Computed values

monoclinic CeO4Ta (P21/c) by HSE06 -> computed minimum vertical gap between the valence and conduction bands 3.68 eV
ScZr2N3 (I4/mmm), spin-orbit: if heavy by r2SCAN -> line resistivity at 8 nm linewidth and 300 K (square cross-section, r2SCAN with any spin-orbit coupling correction) 22.8 uOhm cm
BaPdS2 (Cmcm) by r2SCAN+rVV10 -> shear modulus 22 GPa, modulus of elasticity in tension 58 GPa
rhombohedral BeFeGeO4 (R3) by r2SCAN+U -> K0 138 GPa
tetragonal CaCuKNaO2 (I-4m2) by r2SCAN -> total magnetic moment per atom 0.0 μ_B/atom
CuMo2O7 (C2) by r2SCAN -> volumetric mass density 4.48 g/cm³, cohesive energy 5.27 eV/atom
monoclinic BrCl8NaTi2 (C2/c) by r2SCAN+U+rVV10 -> maximum directional κL at 300 K from the r2SCAN+U phonon Boltzmann transport equation 0.81 W m⁻¹ K⁻¹
hexagonal AlB4Sc (P6/mmm), spin-orbit: if heavy by r2SCAN -> line resistivity at 8 nm linewidth and 300 K (square cross-section, r2SCAN with any spin-orbit coupling correction) 13.8 uOhm cm